Computed values

compound & symmetry & system & theory & remark & density of electronic states g(E) within roughly 0.4 eV on either side of the Fermi level [states/eV per atom] \\
\hline
Hf$_2$Zr$_2$VS$_{10}$ & C2/m, no. 12 & neutral Hf antisite on the Zr site (Hf$_{Zr}$), 30-atom simulation cell & HSE06+D3(BJ) & doubtful: the cells may differ in a second way, such as a distortion that only some of them made, so their differences needn't come from the stated change & 0.018 \\